First-principles data

At the Boltzmann equation in the hybrid HSE06, with N's mass set to 56 level, Hf₄AgN₃ (space group R3̄m) (temperature: 300, mass of: N, mass: 56.0) (remark: without scattering by electrons; metallic, and in good metals electrons carry most of the heat; the lattice part leaves out scattering by electrons, so may be too high) shows an average κL at room temperature (HSE06 BTE, one element's mass modified) of 5.11 W/(m·K), a largest principal value of the HSE06 BTE lattice thermal conductivity tensor at room temperature after mass substitution on one element of 6.51 W/(m·K), a smallest eigenvalue of κ_lat (HSE06, phonon BTE, T = 300 K, one element's mass altered) of 2.32 W/(m·K), a lattice thermal conductivity anisotropy ratio κ_max/κ_min at room temperature (BTE, HSE06, one element's mass changed) of 2.81, an average isotopically pure lattice thermal conductivity at room temperature (BTE, HSE06, atomic mass of one element changed) of 5.16 W/(m·K) and a κL along a at room temperature (HSE06 BTE, one element's mass changed) of 6.51 W/(m·K).
According to Boltzmann equation in the hybrid HSE06, with O's mass set to 64, AuAsO₄ (space group C2/c) (temperature: 300, mass of: O, mass: 64.0) has an average κL at room temperature (HSE06 BTE, one element's mass modified) of 5.21 W/(m·K), a largest principal value of the HSE06 BTE lattice thermal conductivity tensor at room temperature after mass substitution on one element of 7.53 W/(m·K), a smallest eigenvalue of κ_lat (HSE06, phonon BTE, T = 300 K, one element's mass altered) of 3.00 W/(m·K), a lattice thermal conductivity anisotropy ratio κ_max/κ_min at room temperature (BTE, HSE06, one element's mass changed) of 2.51, an average isotopically pure lattice thermal conductivity at room temperature (BTE, HSE06, atomic mass of one element changed) of 5.21 W/(m·K) and a phonon ⟨Γ/ω⟩ at room temperature (HSE06, BTE, modified mass for one element) of 1.36 %.
According to Boltzmann equation in the hybrid HSE06, with In's mass set to 300, InTiZrN (space group P3̄m1) (temperature: 300, mass of: In, mass: 300.0) (remark: without scattering by electrons; metallic, and in good metals electrons carry most of the heat; the lattice part leaves out scattering by electrons, so may be too high) has an average κL at room temperature (HSE06 BTE, one element's mass modified) of 14.32 W/(m·K), a largest principal value of the HSE06 BTE lattice thermal conductivity tensor at room temperature after mass substitution on one element of 17.35 W/(m·K), a smallest eigenvalue of κ_lat (HSE06, phonon BTE, T = 300 K, one element's mass altered) of 8.26 W/(m·K), a lattice thermal conductivity anisotropy ratio κ_max/κ_min at room temperature (BTE, HSE06, one element's mass changed) of 2.10, an average isotopically pure lattice thermal conductivity at room temperature (BTE, HSE06, atomic mass of one element changed) of 15.36 W/(m·K) and a κL along a at room temperature (HSE06 BTE, one element's mass changed) of 17.35 W/(m·K).
According to Boltzmann equation in the hybrid HSE06, with Ba's mass set to 87.6, BaTiP₂O₈ (space group C2/c) (temperature: 300, mass of: Ba, mass: 87.6) has an average κL at room temperature (HSE06 BTE, one element's mass modified) of 1.82 W/(m·K), a largest principal value of the HSE06 BTE lattice thermal conductivity tensor at room temperature after mass substitution on one element of 2.53 W/(m·K), a smallest eigenvalue of κ_lat (HSE06, phonon BTE, T = 300 K, one element's mass altered) of 1.15 W/(m·K), a lattice thermal conductivity anisotropy ratio κ_max/κ_min at room temperature (BTE, HSE06, one element's mass changed) of 2.20, an average isotopically pure lattice thermal conductivity at room temperature (BTE, HSE06, atomic mass of one element changed) of 1.83 W/(m·K) and a phonon ⟨Γ/ω⟩ at room temperature (HSE06, BTE, modified mass for one element) of 3.81 %.